DFT results

[HSE12s] calcium copper silicide CaCu2Si in P63/mmc, no. 194, Zn at the Cu position (Zn_Cu), 1/16 substitution (remark: doubtful): N(E) within ~0.4 eV of E_F = 0.241 states/eV per atom
[r2SCAN+D3(BJ)] Ag-Al compound Ag5Al4 in I4/mmm, no. 139, neutral Al vacancy (V_Al), 27-atom supercell: N(E) within ~0.4 eV of E_F = 0.288 states/eV per atom
[r2SCAN meta-GGA] B7N5P2 in R3m, no. 160, Si at the B position (Si_B) (site 5 of 7), 3.57% Si substitution: N(E) within ~0.4 eV of E_F = 0.087 states/eV per atom
[r2SCAN+D3(BJ)] tantalum tungsten sulfide TaWS4 in Pmmn, no. 59: N(E) within ~0.4 eV of E_F = 0.396 states/eV per atom
[DFT (PBEsol)] Ti-Pd compound Ti5Pd in Cmmm, no. 65: N(E) within ~0.4 eV of E_F = 1.441 states/eV per atom, shear modulus (VRH average) = 34.90 GPa, Hill Young's modulus E_H = 96.26 GPa, Poisson's ratio (Hill) = 0.379
[DFT-LDA] WAs2 in C2/m, Ge substituting for As (6-fold site), 1 in 24: N(E) within ~0.4 eV of E_F = 0.406 states/eV per atom
[r2SCAN meta-GGA] tantalum aluminum carbide Ta2AlC in R3m, no. 160, neutral native Ta interstitial (Ta_i), 28-atom supercell: N(E) within ~0.4 eV of E_F = 0.338 states/eV per atom
[r2SCAN meta-GGA] Hf2TiNi4Si4 in Immm: N(E) within ~0.4 eV of E_F = 0.381 states/eV per atom
[HSEsol] palladium indium oxide Pd2InO4 in C2/c, no. 15: N(E) within ~0.4 eV of E_F = 0.098 states/eV per atom
[DFT (PBEsol)] Ir-Co compound IrCo6 in P-6m2, no. 187: N(E) within ~0.4 eV of E_F = 1.095 states/eV per atom, spin polarization near the Fermi level = -26.68 %, shear modulus (VRH average) = 125.4 GPa, Hill Young's modulus E_H = 321.9 GPa, elastic stiffness constant C11 = 445.1 GPa, elastic stiffness constant C12 = 191.8 GPa
[r2SCAN+D4] hexagonal MgB2: N(E) within ~0.4 eV of E_F = 0.204 states/eV per atom
[HSEsol] Gd-Ru-Sn compound GdRu4Sn6 in I-42m, no. 121, Sb at the Sn position (Sb_Sn) (site 1 of 2), 16.7% Sb substitution (remark: doubtful: the average over energy may be far from the value at the Fermi level itself, and can even change the other way): N(E) within ~0.4 eV of E_F = 0.104 states/eV per atom
[M11-L] strontium lanthanum yttrium oxide Sr2LaYO8 in Cm, no. 8: N(E) within ~0.4 eV of E_F = 0.903 states/eV per atom
[DFT (PBEsol)] iron ruthenium silicide Fe23RuSi4 in R3m, no. 160: N(E) within ~0.4 eV of E_F = 0.915 states/eV per atom, spin polarization near the Fermi level = 24.27 %, largest local magnetic moment (spin contribution) = 2.412 μ_B
[HISS+SOC] GeSi12C3 in Cm, no. 8, Al at the C position (Al_C) (site 1 of 3), 1/6 substitution: N(E) within ~0.4 eV of E_F = 0.076 states/eV per atom
[r2SCAN meta-GGA] Hf-Nb-Zn compound Hf4NbZn5 in P4/mmm, no. 123, neutral Zn vacancy (V_Zn) (site 3 of 3), 40-atom supercell: N(E) within ~0.4 eV of E_F = 0.564 states/eV per atom
[optB88-vdW] Au-Ga-Sn compound Au5GaSn4 in P1, no. 1: N(E) within ~0.4 eV of E_F = 0.402 states/eV per atom
[DFT (PBEsol)] scandium zirconium manganese arsenide Sc3Zr3MnAs2 in P31m, no. 157: N(E) within ~0.4 eV of E_F = 1.094 states/eV per atom
[TM] A15 Nb3Ir, Re at the Ir position (Re_Ir), 1/8 substitution: N(E) within ~0.4 eV of E_F = 0.724 states/eV per atom
[r2SCAN meta-GGA] lanthanum rhodium phosphide LaRh2P2 in Fmmm, no. 69, As at the P position (As_P) (4-fold site), 1/12 substitution: N(E) within ~0.4 eV of E_F = 0.396 states/eV per atom
[DFT (PBEsol)] platinum palladium fluoride PtPdF5 in C2/c, no. 15: N(E) within ~0.4 eV of E_F = 0.463 states/eV per atom
[r2SCAN+SOC] niobium nickel boride NbNiB in P-62m, no. 189, Hf at the Nb position (Hf_Nb), 1/9 substitution (remark: doubtful: the average over energy may be far from the value at the Fermi level itself, and can even change the other way): N(E) within ~0.4 eV of E_F = 0.583 states/eV per atom
[r2SCAN meta-GGA] Ga4NP2Sb in P3m1, no. 156, neutral Ga vacancy (V_Ga) (next to 3 P), 32-atom supercell: N(E) within ~0.4 eV of E_F = 0.131 states/eV per atom
[r2SCAN meta-GGA] 4Ha-TaSe2: N(E) within ~0.4 eV of E_F = 0.635 states/eV per atom